According to ωB97X-D3(BJ) (ωB97X-V for some structures), the gas-phase oxidative addition Ru(PhEt) + HI → RuH(PhEt)I (PhEt: ethylbenzene) has a molar reaction entropy Δ_rS at T = 298 K and p = 1 bar of -161.2 J/(mol K) and a zero-point vibrational energy contribution to the heat of reaction of 15.6 kJ mol⁻¹.
At the ωB97X-D3(BJ) level, the gas-phase protolysis RhCl(PF3)2 + CH3OH → Rh(CH3O)(PF3)2 + HCl shows a molar reaction entropy Δ_rS at T = 298 K and p = 1 bar of -31.8 J/(mol K) and a zero-point vibrational energy contribution to the heat of reaction of -14.2 kJ mol⁻¹.
According to ωB97X-D3(BJ), the gas-phase reaction Ru(C2H5)Cp(CO)2 + Si(OH)(OSiH3)3 → RuCp(OH)(CO)2 + Si(OSiH3)3(CH2CH3) (second reactant: a molecular model of a lone silanol; surface modeled: silica) has a molar reaction entropy Δ_rS at T = 298 K and p = 1 bar of 0.4 J/(mol K) and a zero-point vibrational energy contribution to the heat of reaction of -2.4 kJ mol⁻¹.
At the ωB97X-D3(BJ) level, the gas-phase abstraction Ni(tmeda)Cl2 + CH3 → Ni(CH3N(CH3)CH2CHN(CH3)CH3)Cl2 + CH4 (tmeda: tetramethylethylenediamine) (remark: spin-contaminated) shows a molar reaction entropy Δ_rS at T = 298 K and p = 1 bar of 9.0 J/(mol K) and a zero-point vibrational energy contribution to the heat of reaction of 3.3 kJ mol⁻¹.
According to ωB97X-D3(BJ), the gas-phase reaction of MoBr₄ with H₂ giving the oxidative-addition product MoH₂Br₄ has a molar reaction entropy Δ_rS at T = 298 K and p = 1 bar of -119.2 J/(mol K) and a zero-point vibrational energy contribution to the heat of reaction of 17.5 kJ mol⁻¹.
According to ωB97X-D3(BJ), the gas-phase reaction Si(CH3)3(OCH3) + Si(OH)(CH3)(OSiH3)2 → Si(CH3)(OSiH3)2(OSi(CH3)3) + CH3OH (second reactant: a molecular model of a silanol beside a methyl; surface modeled: a low-k organosilicate) has a molar reaction entropy Δ_rS at T = 298 K and p = 1 bar of -36.2 J/(mol K) and a zero-point vibrational energy contribution to the heat of reaction of 2.9 kJ mol⁻¹.
According to ωB97X-D3(BJ), the gas-phase protolysis Ru(C2H5)Cp(CO)2 + N2H4 → Ru(NH2NH)Cp(CO)2 + C2H6 has a molar reaction entropy Δ_rS at T = 298 K and p = 1 bar of -8.9 J/(mol K) and a zero-point vibrational energy contribution to the heat of reaction of -2.9 kJ mol⁻¹.
According to ωB97X-D3(BJ), gas-phase silyl group transfer between TiI₄ and SiHCl₃ producing Ti(SiCl₃)I₃ and HI has a molar reaction entropy Δ_rS at T = 298 K and p = 1 bar of -10.8 J/(mol K) and a zero-point vibrational energy contribution to the heat of reaction of -8.9 kJ mol⁻¹.
At the ωB97X-D3(BJ) level, the homogeneous gas reaction NbCl₅ + H → NbCl₄ + HCl (abstraction by H) shows a molar reaction entropy Δ_rS at T = 298 K and p = 1 bar of 57.8 J/(mol K) and a zero-point vibrational energy contribution to the heat of reaction of 13.0 kJ mol⁻¹.
At the ωB97X-D3(BJ) level, the homogeneous gas reaction SnCl₂ + H → SnCl + HCl (abstraction by H) shows a molar reaction entropy Δ_rS at T = 298 K and p = 1 bar of 20.9 J/(mol K) and a zero-point vibrational energy contribution to the heat of reaction of 15.0 kJ mol⁻¹.
At the ωB97X-D3(BJ) level, the exchange reaction WCl₆(g) + BH₃(g) → WHCl₅(g) + BH₂Cl(g) shows a molar reaction entropy Δ_rS at T = 298 K and p = 1 bar of 46.9 J/(mol K) and a zero-point vibrational energy contribution to the heat of reaction of 6.6 kJ mol⁻¹.
According to ωB97X-D3(BJ), the gas-phase protolysis Ir(MeCp)(cod) + CH3OH → Ir(CH3O)(cod) + MeCpH (MeCpH: 1-methylcyclopentadiene, cod: 1,5-cyclooctadiene) has a molar reaction entropy Δ_rS at T = 298 K and p = 1 bar of 33.0 J/(mol K) and a zero-point vibrational energy contribution to the heat of reaction of -3.8 kJ mol⁻¹.
According to ωB97X-D3(BJ), the exchange reaction TiI₄(g) + BCl₃(g) → TiClI₃(g) + BCl₂I(g) has a molar reaction entropy Δ_rS at T = 298 K and p = 1 bar of 28.0 J/(mol K) and a zero-point vibrational energy contribution to the heat of reaction of -0.8 kJ mol⁻¹.
At the ωB97X-D3(BJ) level, the protonolysis reaction ScCl₃ + (CH₃)₃CNH₂ → Sc((CH₃)₃CNH)Cl₂ + HCl in the gas phase shows a molar reaction entropy Δ_rS at T = 298 K and p = 1 bar of -24.3 J/(mol K) and a zero-point vibrational energy contribution to the heat of reaction of -14.5 kJ mol⁻¹.
At the ωB97X-D3(BJ) level, the gas-phase reaction Hf(MeCp)2(CH3)2 + Si(O)(OSiH3)2 → Hf(OSi(CH3)(OSiH3)2)(MeCp)2(CH3) (second reactant: a molecular model of a silanone, which is an Si=O; surface modeled: silica) shows a molar reaction entropy Δ_rS at T = 298 K and p = 1 bar of -199.6 J/(mol K) and a zero-point vibrational energy contribution to the heat of reaction of 10.6 kJ mol⁻¹.
At the ωB97X-D3(BJ) level, the exchange reaction NbCl₅(g) + SiH(CH₃)₃(g) → NbHCl₄(g) + SiCl(CH₃)₃(g) shows a molar reaction entropy Δ_rS at T = 298 K and p = 1 bar of 13.0 J/(mol K) and a zero-point vibrational energy contribution to the heat of reaction of 0.1 kJ mol⁻¹.
At the ωB97X-D3(BJ) level, the gas-phase protolysis CoCp(CO)2 + HCOOH → Co(HCOO)(CO)2 + CpH shows a molar reaction entropy Δ_rS at T = 298 K and p = 1 bar of 37.5 J/(mol K) and a zero-point vibrational energy contribution to the heat of reaction of -11.3 kJ mol⁻¹.
According to ωB97X-D3(BJ), gas-phase abstraction from NbBr₅ by CH₃ to form NbBr₄ and CH₃Br has a molar reaction entropy Δ_rS at T = 298 K and p = 1 bar of 21.5 J/(mol K) and a zero-point vibrational energy contribution to the heat of reaction of 17.5 kJ mol⁻¹.
At the ωB97X-D3(BJ) level, the gas-phase silylation Mo((CH3)3CN)2(N(CH3)2)2 + Si2H6 → Mo((CH3)3CN)2(N(CH3)2)(SiH3) + SiH3N(CH3)2 shows a molar reaction entropy Δ_rS at T = 298 K and p = 1 bar of 16.7 J/(mol K) and a zero-point vibrational energy contribution to the heat of reaction of 5.5 kJ mol⁻¹.
At the ωB97X-D3(BJ) level, the exchange reaction WOF₄(g) + AlH(CH₃)₂(g) → WH(O)F₃(g) + Al(CH₃)₂F(g) shows a molar reaction entropy Δ_rS at T = 298 K and p = 1 bar of 18.7 J/(mol K) and a zero-point vibrational energy contribution to the heat of reaction of 4.3 kJ mol⁻¹.
At the ωB97X-D3(BJ) level, the gas-phase abstraction Ni(tmeda)Cl2 + SiH3 → Ni(tmeda)Cl + SiH3Cl (tmeda: tetramethylethylenediamine) shows a molar reaction entropy Δ_rS at T = 298 K and p = 1 bar of 11.7 J/(mol K) and a zero-point vibrational energy contribution to the heat of reaction of 5.5 kJ mol⁻¹.
At the ωB97X-D3(BJ) level, the gas-phase reaction MoOCl4 + Si(OSiH3)3 → MoOCl3 + SiCl(OSiH3)3 (second reactant: a molecular model of an E′ centre, which is a threefold Si with an unpaired electron; surface modeled: silica) shows a molar reaction entropy Δ_rS at T = 298 K and p = 1 bar of 19.6 J/(mol K) and a zero-point vibrational energy contribution to the heat of reaction of 2.5 kJ mol⁻¹.
According to ωB97X-D3(BJ), the gas-phase reaction WCl5 + Si(OH)(NH2)3 → W(OSi(NH2)3)Cl4 + HCl (second reactant: a molecular model of a silanol on nitride; surface modeled: silicon nitride) has a molar reaction entropy Δ_rS at T = 298 K and p = 1 bar of -16.5 J/(mol K) and a zero-point vibrational energy contribution to the heat of reaction of -11.6 kJ mol⁻¹.
At the ωB97X-D3(BJ) level, the gas-phase oxidative addition Ni(PF3)3 + Si2H6 → Ni(SiH3)2(PF3)3 shows a molar reaction entropy Δ_rS at T = 298 K and p = 1 bar of -208.9 J/(mol K) and a zero-point vibrational energy contribution to the heat of reaction of 12.6 kJ mol⁻¹.
At the ωB97X-D3(BJ) level, gas-phase abstraction from WBr₅ by SiH₃ to form WBr₄ and SiH₃Br shows a molar reaction entropy Δ_rS at T = 298 K and p = 1 bar of -3.4 J/(mol K) and a zero-point vibrational energy contribution to the heat of reaction of 8.9 kJ mol⁻¹.
According to ωB97X-D3(BJ), the gas-phase abstraction Ti(N(CH3)2)4 + CH3 → Ti(CH3NCH2)(N(CH3)2)3 + CH4 has a molar reaction entropy Δ_rS at T = 298 K and p = 1 bar of 7.7 J/(mol K) and a zero-point vibrational energy contribution to the heat of reaction of 5.3 kJ mol⁻¹.
According to ωB97X-D3(BJ), the exchange reaction ScBr₃(g) + Al(CH₃)₂Cl(g) → ScBr₂Cl(g) + Al(CH₃)₂Br(g) has a molar reaction entropy Δ_rS at T = 298 K and p = 1 bar of 10.4 J/(mol K) and a zero-point vibrational energy contribution to the heat of reaction of 0.0 kJ mol⁻¹.
According to ωB97X-D3(BJ), the gas-phase formation of Al(NH₂NH)(C₂H₅)₂ and C₂H₆ from Al(C₂H₅)₃ and N₂H₄ by protonolysis has a molar reaction entropy Δ_rS at T = 298 K and p = 1 bar of -20.4 J/(mol K) and a zero-point vibrational energy contribution to the heat of reaction of 2.5 kJ mol⁻¹.
At the ωB97X-D3(BJ) level, the protonolysis reaction MoF₆ + (CH₃)₃CNH₂ → Mo((CH₃)₃CNH)F₅ + HF in the gas phase shows a molar reaction entropy Δ_rS at T = 298 K and p = 1 bar of -17.1 J/(mol K) and a zero-point vibrational energy contribution to the heat of reaction of -7.1 kJ mol⁻¹.
At the ωB97X-D3(BJ) level, the gas-phase protolysis Cu(iPr-amd) + CH3OH → Cu(CH3O) + HiPr-amd (HiPr-amd: N,N'-diisopropylacetamidine, iPr-amd: N,N'-diisopropylacetamidinate) shows a molar reaction entropy Δ_rS at T = 298 K and p = 1 bar of 14.0 J/(mol K) and a zero-point vibrational energy contribution to the heat of reaction of 2.4 kJ mol⁻¹.
At the ωB97X-D3(BJ) level, the gas-phase protolysis SiH3N(CH3)2 + N2H4 → SiH2(N(CH3)2)(NHNH2) + H2 shows a molar reaction entropy Δ_rS at T = 298 K and p = 1 bar of -40.7 J/(mol K) and a zero-point vibrational energy contribution to the heat of reaction of -18.7 kJ mol⁻¹.
According to ωB97X-D3(BJ), the gas-phase reaction Al(CH3)3 + B(OH)(OSiH3)2 → Al(OB(OSiH3)2)(CH3)2 + CH4 (second reactant: a molecular model of boron's hydroxyl; surface modeled: silica) (remark: the new group bends back onto the metal, which a surface may not allow) has a molar reaction entropy Δ_rS at T = 298 K and p = 1 bar of -42.3 J/(mol K) and a zero-point vibrational energy contribution to the heat of reaction of 2.2 kJ mol⁻¹.